PBEsol ΔSCF on HSE06 geometries run on model 2 of SiO₂ on polar 4H-SiC surfaces, Si atom (bonded to 4 C at 1.83 to 2.01 Å; 0.8 Å into the 4H-SiC from the interface at the Si face (0001) of 4H-SiC) in a stack (remark: atoms' shifts narrowly missed their lab check; one small model of the interface; the frozen core made Si's shifts 12% too large in test molecules) finished: Si 2p BE shift (reference: mean peak position inside the 4H-SiC) = 0.00 eV, initial-state component of the Si 2p BE shift (vs. mean BE inside the 4H-SiC) = -0.02 eV, electronic relaxation contribution to the Si 2p BE shift from the average over interior silicon atoms of the 4H-SiC = 0.02 eV
PBEsol ΔSCF on HSE06 geometries run on Si₀.₇₅Ge₀.₂₅(001) channel strained to Si with HfO₂/SiO₂ as gate dielectric, mean line of the regular Si atoms inside the amorphous SiO2 on the channel's upper face in a stack (remark: one small model of the interface; the alloy is an ordered stand-in; the frozen core made Si's shifts 12% too large in test molecules; includes this model's interface dipole) finished: silicon 2p binding energy minus its average over the interior of the Si₀.₇₅Ge₀.₂₅ = 3.44 eV
PBEsol ΔSCF on r2SCAN geometries run on Si₂N₂O (disilicon dinitride oxide) (Cmc2₁), vacancy on the nitrogen sublattice, charge -1, atom: Si with 1 O at 1.68 Å, 2 N at 1.84 to 1.93 Å and 2 Si at 2.45 to 2.46 Å, 1.2 Å from the defect (remark: such values missed their lab check; the frozen core may make Si's shifts 10 to 20% too large) finished: Si 2p core-level shift relative to the perfect crystal = -1.40 eV
r2SCAN ΔSCF run on alpha-quartz silicon dioxide (P3₂21), fluorine-for-oxygen substitution neighboring fluorine at an interstitial site, charge 0, atom: Si with 1 F at 1.59 Å and 3 O at 1.60 Å, 1.6 Å from the defect (remark: such values missed their lab check; the frozen core may make Si's shifts 10 to 20% too large) finished: Si 2p core-level shift relative to the perfect crystal = 0.39 eV, Si 2p BE shift due to initial-state effects, relative to the perfect lattice = 0.27 eV, final-state contribution to the Si 2p core-level shift relative to the perfect crystal = 0.12 eV
r2SCAN ΔSCF on HSE06 geometries run on SiO₂/Si₀.₇₅Ge₀.₂₅(001) system with the in-plane lattice parameter fixed to that of Si, Si atom (bonded to 3 O at 1.62 to 1.65 Å and 1 Si at 2.62 Å; 1.4 Å from the defect's centre; 3.3 Å into the amorphous SiO2 from the interface) at an O vacancy (charge 0; 3.0 Å into the amorphous SiO2 from the interface) in a stack (remark: atoms' shifts narrowly missed their lab check; one small model of the interface; the alloy is an ordered stand-in; a final state kept from drawing electrons into an empty level; the frozen core made Si's shifts 12% too large in test molecules; includes this model's interface dipole) finished: Si 2p CLS vs. the mean BE in the defect-free Si₀.₇₅Ge₀.₂₅ interior = 3.88 eV
HSE06 ΔSCF run on SiO₂/Si(110) (model 2), Si atom (bonded to 3 O at 1.61 to 1.62 Å and 1 Si at 2.29 Å; 0.5 Å into the Si from the interface) in a stack (remark: atoms' shifts narrowly missed their lab check; one small model of the interface; the frozen core made Si's shifts 12% too large in test molecules) finished: Si 2p binding energy shift relative to the average inside the Si layer = 2.08 eV
r2SCAN ΔSCF on HSE06 geometries run on monoclinic HfO2(001) on amorphous SiO2, Si atom (bonded to 4 O at 1.58 to 1.81 Å; 2.2 Å from the defect's centre; 4.0 Å into the amorphous SiO2 from the interface) at an O vacancy (charge +2; 3.5 Å into the amorphous SiO2 from the interface) in a stack (remark: atoms' shifts narrowly missed their lab check; one small model of the interface; includes a wider rearrangement of the stack; atoms move off their sites; the frozen core made Si's shifts 12% too large in test molecules; not converged with the cell's size) finished: Si 2p binding energy shift relative to the average inside the defect-free amorphous SiO₂ = 1.55 eV
HSE06 ΔSCF on r2SCAN geometries run on zinc-blende Si₀.₅Ge₀.₅ (F-43m), phosphorus-for-germanium substitution neighboring oxygen at an interstitial site, an ordered alloy, charge +1, atom: Si with 1 O at 1.60 Å, 1 P at 2.32 Å and 2 Ge at 2.39 Å, 1.6 Å from the defect (remark: such values missed their lab check; one k-point can split like atoms by about 0.3 eV; the frozen core may make Si's shifts 10 to 20% too large) finished: Si 2p core-level shift relative to the perfect crystal = 1.20 eV